the hcp Ru(0001) / 7 atomic planes of bcc Mo(110) / hcp Ru(0001) junction, listed from the bottom up, matched at 15:14:15 surface cells, strained by up to 1.8%, each crystal's close-packed rows turned from the last one's by 11° then 11° by DFT-PBEsol (remark: the same calculation in r2SCAN missed its lab check; an idealized interface) -> work of adhesion (between the Mo and the upper Ru) 5.26 J/m²
C11b WSi2(110) / 4 atomic planes of rock-salt TiN(001) / C11b WSi2(110) junction, listed from the bottom up, matched at 6:12:6 surface cells, strained by up to 2.3%, each crystal's close-packed rows turned from the last one's by 3° then 3° by DFT-PBEsol (remark: the same calculation in r2SCAN missed its lab check; an idealized interface) -> work of adhesion (between the TiN and the upper WSi2) 1.54 J/m²
bcc Mo(110) / Al2Mo-terminated R-3c Al5Mo(0001) junction, listed from the bottom up, matched at 15:5 surface cells, strained by up to 2.7%, close-packed rows parallel by DFT-PBEsol (remark: the same calculation in r2SCAN missed its lab check; an idealized interface) -> work of adhesion (between the lower Mo and the upper Al5Mo) 4.52 J/m²
fcc Cu(111) / Al3-terminated C15 Al2Ca(111) junction, listed from the bottom up, matched at 19:4 surface cells, strained by up to 1.2%, each crystal's close-packed rows turned from the last one's by 23° by RPBE (remark: the same calculation in r2SCAN missed its lab check; an idealized interface; a layer is distorted or partly rebuilt) -> work of adhesion (between the lower Cu and the upper Al2Ca) 1.96 J/m²
MoSi2(110)/TaN(111)/MoSi2(110) trilayer (C11b MoSi2, 3 atomic layers of Ta-terminated rock-salt TaN), listed from the bottom up, matched at 3:7:3 surface cells, strained by up to 3.3%, each crystal's close-packed rows turned from the last one's by 19° then 19° by RPBE (remark: the same calculation in r2SCAN missed its lab check; an idealized interface) -> work of adhesion (between the TaN and the upper MoSi2) 4.24 J/m²
hcp Ru(0001) / Pmmn Cu3Al(100) junction, listed from the bottom up, matched at 4:1 surface cells, strained by up to 2.6%, close-packed rows parallel by DFT (r2SCAN) (remark: this method missed its lab check; an idealized interface) -> work of adhesion (between the lower Ru and the upper Cu3Al) 3.95 J/m²
fcc Au(111) / bcc W(110) junction, listed from the bottom up, matched at 14:15 surface cells, strained by up to 1.3%, close-packed rows parallel by DFT (r2SCAN) (remark: this method missed its lab check; an idealized interface) -> work of adhesion (between the lower Au and the upper W) 3.21 J/m²
the N-terminated rock-salt TaN(111) / CsCl-type RuAl(110) junction, listed from the bottom up, matched at 12:8 surface cells, strained by up to 2.2%, each crystal's close-packed rows turned from the last one's by 8° by RPBE (remark: the same calculation in r2SCAN missed its lab check; an idealized interface) -> work of adhesion (between the lower TaN and the upper RuAl) 1.03 J/m²
hcp Ru(0001) / 1 atomic plane of rock-salt TiN(001) / hcp Ru(0001) junction, listed from the bottom up, matched at 16:11:16 surface cells, strained by up to 2.1%, each crystal's close-packed rows turned from the last one's by 4° then 4° by DFT (r2SCAN) (remark: this method missed its lab check; an idealized interface; a layer is distorted or partly rebuilt; a lower structure may exist) -> work of adhesion (between the TiN and the upper Ru) 2.41 J/m²
fcc Rh(111)/Ir(111) bimetal junction with fcc Ir, the lowest in energy of 3 small samples, listed from the bottom up, strained by up to 0.6%, close-packed rows parallel, with about 25% of the atoms exchanged at random between the two interfacial planes by DFT-PBEsol (remark: the same calculation in r2SCAN missed its lab check; the mixing is imposed, and needn't be stable) -> work of adhesion (between the lower Rh and the upper Ir, including the energy of unmixing) 5.25 J/m²
bcc Mo(110) / Y-terminated CrB-type YSi(010) junction, listed from the bottom up, matched at 14:6 surface cells, strained by up to 1.2%, each crystal's close-packed rows turned from the last one's by 6° by RPBE (remark: the same calculation in r2SCAN missed its lab check; an idealized interface) -> work of adhesion (between the lower Mo and the upper YSi) 1.81 J/m²
rock-salt TiN(001) / bcc W(110) junction, listed from the bottom up, matched at 12:15 surface cells, strained by up to 1.7%, each crystal's close-packed rows turned from the last one's by 8° by DFT-PBEsol (remark: the same calculation in r2SCAN missed its lab check; an idealized interface) -> work of adhesion (between the lower TiN and the upper W) 2.62 J/m²